Simulation summary

| crystal | symmetry | system | functional | remark | result |
|---|---|---|---|---|---|
| Na2Ti4O9 | C2/m | - | r2SCAN | - | Ti 3d orbital occupancy per atom 2.0; occupied Ti 3d band centre relative to the VBM -2.68 eV; O 2p orbital occupancy per atom 4.9; occupied O 2p band centre relative to the VBM -1.93 eV |
| SrRh2Cu | R3m | - | r2SCAN | - | average Bader volume of Sr 20.3 Å^3; average Bader volume of Rh 23.3 Å^3; average Bader volume of Cu 17.3 Å^3 |
| Ba2MnInSe5 | Cmc21 | - | r2SCAN+rVV10 | metallic, and in good metals electrons carry most of the heat | bulk modulus divided by modulus of rigidity 3.19; longitudinal sound velocity vL 3.24 km/s; sound velocity vT (shear mode) 1.52 km/s; average elastic wave velocity vm 1.71 km/s; Debye temperature θD 168 K; κL,min 0.38 W/(m·K) |
| K3MoF8 | C2/c | - | r2SCAN+U | - | conduction-band density-of-states effective mass 16 mₑ; 300 K effective density of conduction-band states NC 1.7e+21 per cm³; splitting between the lowest CB and the next like-spin CB 0.00 eV; absolute energy difference between the majority- and minority-spin conduction band edges 0.30 eV; hole eff. mass 26 mₑ; valence band DOS mass 14 mₑ |
| Ba2PtAs2 | C2/m | - | r2SCAN+rVV10 | - | ΔEf -1.17 eV per atom |
| Sc5Rh4In | P4/mmm | - | r2SCAN | - | plasma frequency ωp 3.76 eV; rms electron group velocity at EF 4.68 ×10⁵ m/s; ρ·λ 18.1 ×10⁻¹⁶ Ω m²; minimum plasma frequency 3.58 eV; largest principal plasma frequency 4.10 eV; ρ0λ along the best axis 15.1 ×10⁻¹⁶ Ω m² |
| scheelite-type BaMoO4 | I41/a | - | r2SCAN | - | average partial charge on barium by Bader partitioning 1.69 e; average partial charge on molybdenum by Bader partitioning 2.72 e; average partial charge on oxygen by Bader partitioning -1.10 e |
| NiPdAl | P4/nmm | - | r2SCAN | - | Ni 3d orbital occupancy per atom 8.9; mean energy of the filled nickel 3d states measured from the Fermi level -1.61 eV; Pd 4d orbital occupancy per atom 9.4; mean energy of the filled palladium 4d states measured from the Fermi level -3.35 eV; Al 3p orbital occupancy per atom 2.2; mean energy of the filled aluminum 3p states measured from the Fermi level -3.64 eV |
| BaMnSe2 | P21/c | - | r2SCAN+rVV10 | - | stiffness coefficient c11 62.1 GPa; stiffness coefficient c12 38.6 GPa; stiffness coefficient c13 22.6 GPa; stiffness coefficient c22 87.0 GPa; stiffness coefficient c23 32.1 GPa; stiffness coefficient c33 53.4 GPa |
| Ag2PO4 | Fddd | - | HSE06 | - | theoretical bandgap Eg for a single spin orientation 3.67 eV |
| LiSbSiO5 | C2/c | 121Sb nuclear gamma resonance (NGR) spectrum | r2SCAN | - | isomeric shift of Sb referred to InSb 9.59 mm/s; e²qQ for Sb 2.86 mm/s; main component Vzz of the EFG tensor at Sb -6.52 ×10²¹ V/m²; EFG asymmetry parameter η at the Sb site 0.80 |
| ScHfGe2 | Amm2 | - | r2SCAN | - | Sc 3d orbital occupancy per atom 2.0; mean energy of the filled scandium 3d states measured from the Fermi level -2.05 eV; Hf 5d orbital occupancy per atom 3.2; mean energy of the filled hafnium 5d states measured from the Fermi level -2.56 eV; Ge 4s orbital occupancy per atom 1.3; mean energy of the filled germanium 4s states measured from the Fermi level -9.37 eV |